Simulation summary

Q: What does DD-PBE0 on HSE06 geometries give for a pair made of calcium substituting for aluminum and interstitial hydrogen in alpha-Al2O3 in R-3c (charge +1, spin 1/2, about C1 symmetry, nucleus: Al with 6 O at 1.85 to 1.98 Å, 1.87 Å from the atom with the most spin)?
A: The quadrupole coupling eQVzz/h of ²⁷Al is -1.38 MHz and the net spin on the atom (in its Voronoi cell) is -0.005 electrons.

Task: estimate the ωB97M(2) with measured sublimation enthalpies result for the reaction Ni(Me-amd)2(g) + H2(g) → Ni(s) + 4 HCN(g) + 4 CH4(g) (Me-amd: N,N'-dimethylacetamidinate) (remark: the same calculation in ωB97M-V missed its lab check).
Answer: reaction enthalpy at 298 K 1.55 eV

Q: What does r²SCAN+rVV10 give for the etch step HCl(g) → Cl (held as an anion, near the surface but with no covalent bond to it) + H (on 1 O) (HCl splitting its H-Cl bond, starting over Ta and O) on amorphous Ta2O5 surface bearing 4.7 OH per square nanometer (1.27 nm² surface cell) (remark: one patch of a glass that a learned potential made; the surface is metastable, as it has a lower form)?
A: The zero-point correction to the adsorption energy before reaction is 0.03 eV and the zero-point correction to the reaction energy (from the separated reactants to the product) is 0.11 eV.

Task: estimate the transition-state theory with Eckart tunneling on ωB97M-V//ωB97X-D3(BJ) result for the gas-phase reaction Ir(Me-amd)(CO)2 + O → Ir(CH3NC(CH2)NCH3)(CO)2 + OH (Me-amd: N,N'-dimethylacetamidinate) (remark: not checked against measurements; overstated, as the saddle lies below the reactants).
Answer: log10 of the rate constant in cm³ molecule⁻¹ s⁻¹ (100 °C, high-pressure limit) -11.7, log10 of the rate constant in cm³ molecule⁻¹ s⁻¹ (200 °C, high-pressure limit) -12.1, log10 of the rate constant in cm³ molecule⁻¹ s⁻¹ (300 °C, high-pressure limit) -12.3 and log10 of the rate constant in cm³ molecule⁻¹ s⁻¹ (400 °C, high-pressure limit) -12.4

Q: What does HISS give for interstitial C near the interface of Al2O3 on 4H-SiC(0001) (0.6 Å into the amorphous Al2O3 from interface 2, the C face, (000-1), of 4H-SiC against Al2O3, bonded to 1 C + 1 O at charge +2, bonded to 1 Al + 1 C + 1 O at charge -4, Fermi level at the VBM of 4H-SiC, against graphite) (remark: one site in one model; not checked against measurements)?
A: The formation energy (charge +2) is 0.17 eV and the formation energy (charge +1) is 1.12 eV.

Q: What does rev-vdW-DF2//r²SCAN+rVV10 give for the etch step (*NH)2(*O)Si(OH) + HF(g) → (*NH)2SiF(OH) + *OH (HF breaking the Si-O back bond) on a-Si2N2O (1.7 NH2 nm⁻², 3.4 OH nm⁻², 3.4 NH nm⁻²) (at the Si atom initially bonded to two O (1.62, 1.66 Å) and two N (1.70, 1.73 Å), 1.66 Å bond cleaved, 1.18 nm² surface cell) (remark: not checked against measurements; one patch of a glass that a learned potential made; one site of one small amorphous model; the surface is metastable, as it has a lower form)?
A: The adsorption energy before reaction (negative if bound) is -0.86 eV.

Task: estimate the r²SCAN+rVV10 result for the etch reaction MnCl2(s) + HNMe2(g) → MnCl(NMe2)(g) + HCl(g) of MnCl2 in its bulk form in R-3m.
Answer: overall reaction energy per atom removed 3.60 eV

Task: estimate the HSE06 ΔSCF on r²SCAN geometries result for a Ga atom (with a share of the trapped electrons; neighbours O at 1.90, 1.92 and 2.12 Å; nearest metal Zn at 2.34 Å; 1.74 Å from the defect) at an O vacancy (charge 0; the missing O was bonded to 1 In, 1 Ga and 2 Zn; nearest metals Ga at 1.7 Å, Zn at 2.0 Å, In at 2.4 Å, Zn at 2.5 Å and Ga at 3.2 Å) in amorphous InGaZnO_x (In/Ga/Zn molar ratio 3/2/1) (remark: not checked against measurements; a learned potential made the glass).
Answer: core-level Ga 2p binding-energy shift (relative to its element's mean in the defect-free film) -0.62 eV

Task: estimate the r²SCAN+rVV10 result for an unsupported 10-cation-layer slab model of the (11-20) surface of α-Ga2O3 (corundum, R-3c) (indexing cell: 5.0 × 5.0 × 13.4 Å, adsorbates: none) (remark: not checked against measurements).
Answer: effective coordination number in cation layer 1 (counted from the surface, mean of both faces) 4.3, effective coordination number in cation layer 2 (counted from the surface, mean of both faces) 5.4, effective coordination number in cation layer 3 (counted from the surface, mean of both faces) 5.7, effective coordination number in cation layer 4 (counted from the surface, mean of both faces) 5.7 and effective coordination number in cation layer 5 (counted from the surface, mean of both faces) 5.7

Q: What does HISS give for Ge dangling-bond defect of the Ge_2O≡Ge type near the interface of HfO2 on Ge(001) (0.4 Å into the Ge from interface 2, the lower (001) face of Ge against HfO2, total charge 0, reaction: Ge-H → H in one of that atom's back bonds) (remark: one path at one site in one model; not checked against measurements)?
A: The forward barrier is 1.72 eV, the reverse barrier is 0.66 eV and the reaction energy (final less initial state) is 1.06 eV.

Task: estimate the TASK on r²SCAN+rVV10 geometries result for a ferroelectric Pca2_1 Hf0.5Zr0.5O2(111) film sandwiched between Ru(0001) electrodes under short-circuit conditions (film of 6 cation layers, cation-ordered alloy, lattice-matched hcp Ru, sharp interfaces and one domain, cubic fluorite as the P = 0 reference, first metal plane of the top electrode made of Nb, P up, toward the top interface) (remark: not checked against measurements; the film became distorted at an interface).
Answer: shift of the top interface's electron barrier from the unmodified interface's -0.91 eV

Task: estimate the HSE06 on r²SCAN geometries result for an H atom (neighbours Zn at 1.61 Å (which has 3 O), Zn at 1.68 Å (3 O), In at 2.44 Å (4 O); nearest O at 2.87 and 2.92 Å) at an O vacancy holding two H (charge 0; as two H on metals; the missing O was bonded to 1 In, 1 Ga and 2 Zn; nearest metals In at 2.1 Å, Zn at 2.1 Å, Zn at 2.1 Å, Ga at 2.5 Å and Zn at 3.4 Å) in amorphous InGaZnO_x (In/Ga/Zn molar ratio 1/1/2) (remark: such values missed their lab check, which had only other elements; a learned potential made the glass; the sign means little, as η is near 1).
Answer: quadrupole coupling C_Q of ²H 0.058 MHz and field-gradient asymmetry η 0.90